Calculated properties

hydroxylated alpha-Al2O3 (0001) surface with 15.3 bridging OH groups per square nanometre, reaction O-H* + (O)2MoF4* → (O)3MoF3* + HF (later ligand exchange; following O-H* + MoF6 → O-MoF5* + HF and then O-H* + O-MoF5* → (O)2MoF4* + HF; the grafted Mo is bonded to two O and one OH of the surface), cell cross-section 1.37 nm² parallel to the surface by r2SCAN+rVV10 (remark: not checked against measurements) => reaction energy (to the separated products) 1.06 eV, reaction energy (to the separated products, at the best site found) 0.13 eV, reaction energy (to the adsorbed products, before desorption) 0.35 eV, desorption energy of the gaseous product 0.71 eV
clean (110) facet of Mo, reaction ZnEt2 → ZnEt* + Et* (ZnEt2 = diethylzinc) at a full inhibitor layer of aniline (bound by aniline → C6H6N* + ½ H2; 2.6 per nm²), less one molecule per cell,, cell footprint 1.54 nm² by rev-vdW-DF2//r2SCAN+rVV10 (remark: not checked against measurements) => reaction energy (from the separated reactants to the adsorbed products) -2.08 eV
reaction W((CH3)3CN)(N(CH3)2)* → W((CH3)3CN)* + N(CH3)2* on W(110) by optB88-vdW//rev-vdW-DF2 (remark: this method puts whole depositions too far uphill; a bond is so stretched that an adsorbate may be little more than its pieces; a ligand is bound by another atom than usual) => reaction energy (each species adsorbed separately) 0.29 eV
elementary step Cu(CH3N(CH3)CH2C(CH3)O)(ads) → Cu(ads) + CH3N(CH3)CH2C(CH3)O(ads) on the Cu(111) surface by rev-vdW-DF2 (remark: this method puts whole depositions too far uphill) => reaction energy (each species adsorbed separately) 0.63 eV
H-covered AlN(0001)-2×2 with N adatoms, reaction Mg(C5H5)2(g) + H* → MgC5H5* + C5H6(g) (exchange with a surface group; the molecule's C atom bonds to the surface group's H atom, and the rest of the molecule stays on the surface) at a surface N adatom, 1.00 nm² cell by HSE06-D3(BJ)//r2SCAN+rVV10 (remark: not checked against measurements) => reaction energy (from the separated reactants to the separated products) 0.46 eV, reaction energy (from the separated reactants to the adsorbed products, before desorption) -0.33 eV, desorption energy of the gaseous product 0.79 eV
the reaction CHNH* → CH* + NH* on Si-terminated Mo3Si(110) by r2SCAN+rVV10//rev-vdW-DF2 (remark: not checked against measurements) => reaction energy (each species adsorbed separately) -0.30 eV
reaction CN* → C* + N* on Si-terminated TaSi2(10-12) by RPBE//rev-vdW-DF2 (remark: not checked against measurements; the surface itself rearranges) => reaction energy (each species adsorbed separately) -0.41 eV
hydroxylated monoclinic ZrO2(-111), with 4.5 bridging OH per nm², reaction O-H* + WF6 → O-WF5* + HF (first ligand exchange), 1.33 nm² cell by r2SCAN+rVV10 (remark: not checked against measurements; other bonds change too) => reaction energy (from the separated reactants to the separated products) -2.48 eV, reaction energy (from the separated reactants to the adsorbed products, before desorption) -3.09 eV, desorption energy of the gaseous product 0.61 eV
dissociation of adsorbed Co(CH2CHCH2)(CO) into adsorbed Co(CO) and CH2CHCH2 on the Si-terminated CoSi2(111) surface by rev-vdW-DF2 (remark: this method puts whole depositions too far uphill) => reaction energy (each species adsorbed separately) -0.29 eV
reaction tmm* + O* → CH2C(CH)CH2* + OH* on Ru(10-15), tmm: trimethylenemethane by RPBE//rev-vdW-DF2 (remark: not checked against measurements) => reaction energy (each species adsorbed separately) 0.27 eV
amorphous Si3N4 film surface with NH2 and NH site densities of 4.3 and 4.3 nm⁻², respectively, reaction N-H* + HfCl4 → N-HfCl3* + HCl at a full inhibitor layer of hexafluoroacetylacetone (enol) (bound by Hhfac + NH2* → C5HO2F6* + NH3; 1.7 per nm²), less one molecule per cell,, cell footprint 1.16 nm² by optB88-vdW//r2SCAN+rVV10 (remark: not checked against measurements; its edge-sharing tetrahedra may be unusually reactive; one patch of a glass that a learned potential made; the slab has a lower form) => reaction energy (from the separated reactants to the separated products) -0.19 eV
the reaction SiCl3F* → SiCl3* + F* on Ni/Si-terminated NiSi(111) by optB88-vdW//rev-vdW-DF2 (remark: not checked against measurements) => reaction energy (each species adsorbed separately) -1.27 eV